Simulation summary

WN (space group Pm-3m), He trapped at a vacancy of N, He next to 5 N by r2SCAN (remark: not checked against measurements; a site further from the vacancy may bind it more) -> vacancy trapping energy of interstitial helium neglecting zero-point energy (positive when trapping is favorable) 0.05 eV, interstitial He–vacancy binding energy including zero-point energy (positive = attractive) 0.06 eV